| crystal | symmetry | method | remark | enthalpy of mixing ΔH_mix from the Fm-3m end members K₃GaH₆ and Na₃GaH₆ [meV atom⁻¹] |
|---|---|---|---|---|
| KNa2GaH6 | Fm-3m | GGA-PBEsol | doubtful: the cell and its end members may not have kept one structure | 111.6 |